{"formula": "tetragonal Ge2Ir2Y", "sg": "P4/nmm", "xc": "r²SCAN", "plasma frequency [eV]": 3.95, "rms Fermi velocity [×10⁵ m/s]": 4.88, "resistivity times mean free path [×10⁻¹⁶ Ω m²]": 16.5, "lowest plasma frequency [eV]": 2.16, "highest plasma frequency [eV]": 4.58, "resistivity times mean free path along best axis [×10⁻¹⁶ Ω m²]": 12.5}
{"formula": "monoclinic Fe2Ni2Pd3", "sg": "C2/m", "xc": "r²SCAN", "plasma frequency [eV]": 5.03, "rms Fermi velocity [×10⁵ m/s]": 4.10, "resistivity times mean free path [×10⁻¹⁶ Ω m²]": 12.5, "lowest plasma frequency [eV]": 4.78, "highest plasma frequency [eV]": 5.45, "resistivity times mean free path along best axis [×10⁻¹⁶ Ω m²]": 11.8}
{"formula": "Tl2Mn2TiS6", "sg": "C2/m", "xc": "r²SCAN", "plasma frequency [eV]": 1.77, "rms Fermi velocity [×10⁵ m/s]": 2.44, "resistivity times mean free path [×10⁻¹⁶ Ω m²]": 41.8, "lowest plasma frequency [eV]": 1.26, "highest plasma frequency [eV]": 2.30, "resistivity times mean free path along best axis [×10⁻¹⁶ Ω m²]": 27.5}
{"formula": "tetragonal Ag4LaZn8", "sg": "I4/mmm", "xc": "r²SCAN", "plasma frequency [eV]": 5.01, "rms Fermi velocity [×10⁵ m/s]": 5.94, "resistivity times mean free path [×10⁻¹⁶ Ω m²]": 12.5, "lowest plasma frequency [eV]": 4.68, "highest plasma frequency [eV]": 5.62, "resistivity times mean free path along best axis [×10⁻¹⁶ Ω m²]": 10.6}
{"formula": "orthorhombic Ta2Ti2Zn", "sg": "Fmmm", "xc": "r²SCAN", "plasma frequency [eV]": 4.55, "rms Fermi velocity [×10⁵ m/s]": 3.87, "resistivity times mean free path [×10⁻¹⁶ Ω m²]": 9.91, "lowest plasma frequency [eV]": 2.79, "highest plasma frequency [eV]": 5.69, "resistivity times mean free path along best axis [×10⁻¹⁶ Ω m²]": 6.35}
{"formula": "VMo5", "sg": "Cmmm", "xc": "r²SCAN", "plasma frequency [eV]": 7.16, "rms Fermi velocity [×10⁵ m/s]": 7.85, "resistivity times mean free path [×10⁻¹⁶ Ω m²]": 7.96, "lowest plasma frequency [eV]": 6.94, "highest plasma frequency [eV]": 7.37, "resistivity times mean free path along best axis [×10⁻¹⁶ Ω m²]": 7.69}
{"formula": "orthorhombic CoNbRh", "sg": "Cmcm", "xc": "r²SCAN", "plasma frequency [eV]": 2.86, "rms Fermi velocity [×10⁵ m/s]": 2.37, "resistivity times mean free path [×10⁻¹⁶ Ω m²]": 15.8, "lowest plasma frequency [eV]": 2.56, "highest plasma frequency [eV]": 3.17, "resistivity times mean free path along best axis [×10⁻¹⁶ Ω m²]": 12.9}
{"formula": "hexagonal Be3FeOs2", "sg": "P6_3/mmc", "xc": "r²SCAN", "plasma frequency [eV]": 3.33, "rms Fermi velocity [×10⁵ m/s]": 2.54, "resistivity times mean free path [×10⁻¹⁶ Ω m²]": 12.3}
{"formula": "tetragonal CaIn4Mg15", "sg": "P4/mmm", "xc": "r²SCAN", "plasma frequency [eV]": 5.48, "rms Fermi velocity [×10⁵ m/s]": 7.71, "resistivity times mean free path [×10⁻¹⁶ Ω m²]": 13.4, "lowest plasma frequency [eV]": 4.57, "highest plasma frequency [eV]": 5.88, "resistivity times mean free path along best axis [×10⁻¹⁶ Ω m²]": 12.0}
{"formula": "tetragonal AgMgPt2", "sg": "P4/mmm", "xc": "r²SCAN", "plasma frequency [eV]": 6.57, "rms Fermi velocity [×10⁵ m/s]": 8.21, "resistivity times mean free path [×10⁻¹⁶ Ω m²]": 10.0, "lowest plasma frequency [eV]": 6.11, "highest plasma frequency [eV]": 6.79, "resistivity times mean free path along best axis [×10⁻¹⁶ Ω m²]": 9.60}
{"formula": "rhombohedral Al2Co15Y2", "sg": "R-3m", "xc": "r²SCAN", "plasma frequency [eV]": 3.57, "rms Fermi velocity [×10⁵ m/s]": 3.02, "resistivity times mean free path [×10⁻¹⁶ Ω m²]": 15.7, "lowest plasma frequency [eV]": 3.37, "highest plasma frequency [eV]": 3.94, "resistivity times mean free path along best axis [×10⁻¹⁶ Ω m²]": 14.4}
{"formula": "Ir6InB5", "sg": "C2/m", "xc": "r²SCAN", "plasma frequency [eV]": 3.16, "rms Fermi velocity [×10⁵ m/s]": 3.72, "resistivity times mean free path [×10⁻¹⁶ Ω m²]": 20.0, "lowest plasma frequency [eV]": 3.04, "highest plasma frequency [eV]": 3.24, "resistivity times mean free path along best axis [×10⁻¹⁶ Ω m²]": 18.8}
{"formula": "monoclinic Au2BaBiSn", "sg": "P2_1/m", "xc": "r²SCAN+rVV10", "plasma frequency [eV]": 3.83, "rms Fermi velocity [×10⁵ m/s]": 6.51, "resistivity times mean free path [×10⁻¹⁶ Ω m²]": 23.1, "lowest plasma frequency [eV]": 3.03, "highest plasma frequency [eV]": 4.25, "resistivity times mean free path along best axis [×10⁻¹⁶ Ω m²]": 19.2}
{"formula": "hexagonal Sc6YZr2", "sg": "P-6m2", "xc": "r²SCAN", "plasma frequency [eV]": 2.30, "rms Fermi velocity [×10⁵ m/s]": 2.51, "resistivity times mean free path [×10⁻¹⁶ Ω m²]": 24.6, "lowest plasma frequency [eV]": 0.68, "highest plasma frequency [eV]": 2.78, "resistivity times mean free path along best axis [×10⁻¹⁶ Ω m²]": 17.0}
{"formula": "tetragonal LaOsSi", "sg": "P4/nmm", "xc": "r²SCAN", "plasma frequency [eV]": 3.53, "rms Fermi velocity [×10⁵ m/s]": 3.74, "resistivity times mean free path [×10⁻¹⁶ Ω m²]": 15.6, "lowest plasma frequency [eV]": 3.36, "highest plasma frequency [eV]": 3.83, "resistivity times mean free path along best axis [×10⁻¹⁶ Ω m²]": 13.0}
{"formula": "tetragonal B2Co5Mg2Si", "sg": "P4/mbm", "xc": "r²SCAN", "plasma frequency [eV]": 2.82, "rms Fermi velocity [×10⁵ m/s]": 3.81, "resistivity times mean free path [×10⁻¹⁶ Ω m²]": 25.2, "lowest plasma frequency [eV]": 2.36, "highest plasma frequency [eV]": 3.57, "resistivity times mean free path along best axis [×10⁻¹⁶ Ω m²]": 15.7}
{"formula": "orthorhombic Au9Ca3Ga2", "sg": "Pnnm", "xc": "r²SCAN", "plasma frequency [eV]": 4.13, "rms Fermi velocity [×10⁵ m/s]": 6.47, "resistivity times mean free path [×10⁻¹⁶ Ω m²]": 19.8, "lowest plasma frequency [eV]": 3.56, "highest plasma frequency [eV]": 4.69, "resistivity times mean free path along best axis [×10⁻¹⁶ Ω m²]": 15.6}
{"formula": "tetragonal CuGa4La2Pd3", "sg": "P-4m2", "xc": "r²SCAN", "plasma frequency [eV]": 4.47, "rms Fermi velocity [×10⁵ m/s]": 4.78, "resistivity times mean free path [×10⁻¹⁶ Ω m²]": 12.4, "lowest plasma frequency [eV]": 3.31, "highest plasma frequency [eV]": 4.94, "resistivity times mean free path along best axis [×10⁻¹⁶ Ω m²]": 9.94}
{"formula": "monoclinic CrLi3Se6V2", "sg": "C2/m", "xc": "r²SCAN", "plasma frequency [eV]": 0.77, "rms Fermi velocity [×10⁵ m/s]": 1.33, "resistivity times mean free path [×10⁻¹⁶ Ω m²]": 128, "lowest plasma frequency [eV]": 0.43, "highest plasma frequency [eV]": 1.13, "resistivity times mean free path along best axis [×10⁻¹⁶ Ω m²]": 74.8}
{"formula": "rhombohedral Bi2InTe4", "sg": "R-3m", "xc": "r²SCAN+rVV10", "plasma frequency [eV]": 2.53, "rms Fermi velocity [×10⁵ m/s]": 4.17, "resistivity times mean free path [×10⁻¹⁶ Ω m²]": 33.5, "lowest plasma frequency [eV]": 2.29, "highest plasma frequency [eV]": 2.94, "resistivity times mean free path along best axis [×10⁻¹⁶ Ω m²]": 24.8}
{"formula": "monoclinic Au2Ca8Pd", "sg": "Cm", "xc": "r²SCAN", "plasma frequency [eV]": 2.54, "rms Fermi velocity [×10⁵ m/s]": 3.39, "resistivity times mean free path [×10⁻¹⁶ Ω m²]": 27.5, "lowest plasma frequency [eV]": 2.24, "highest plasma frequency [eV]": 2.73, "resistivity times mean free path along best axis [×10⁻¹⁶ Ω m²]": 24.2}
{"formula": "monoclinic AuLa2Te4", "sg": "P2_1/m", "xc": "r²SCAN+rVV10", "plasma frequency [eV]": 3.02, "rms Fermi velocity [×10⁵ m/s]": 9.59, "resistivity times mean free path [×10⁻¹⁶ Ω m²]": 55.8, "lowest plasma frequency [eV]": 0.74, "highest plasma frequency [eV]": 5.09, "resistivity times mean free path along best axis [×10⁻¹⁶ Ω m²]": 21.2}
{"formula": "WMo", "sg": "P-1", "xc": "r²SCAN", "plasma frequency [eV]": 7.20, "rms Fermi velocity [×10⁵ m/s]": 8.27, "resistivity times mean free path [×10⁻¹⁶ Ω m²]": 8.28, "lowest plasma frequency [eV]": 7.07, "highest plasma frequency [eV]": 7.31, "resistivity times mean free path along best axis [×10⁻¹⁶ Ω m²]": 7.99}
{"formula": "tetragonal Ga5MnSc2", "sg": "I4/mmm", "xc": "r²SCAN", "plasma frequency [eV]": 3.79, "rms Fermi velocity [×10⁵ m/s]": 4.91, "resistivity times mean free path [×10⁻¹⁶ Ω m²]": 18.1, "lowest plasma frequency [eV]": 3.75, "highest plasma frequency [eV]": 3.82, "resistivity times mean free path along best axis [×10⁻¹⁶ Ω m²]": 17.7}